revPBE gives Co2 Fe2 Ni1 Pt1 (Amm2, #38) (+2.4% biaxial strain in the (010) plane) a density of states within about 0.2 eV of the Fermi level of 0.875 states/eV per atom, a spin polarisation near the Fermi level of -60.73 % and a largest spin moment on one atom of 2.845 μB.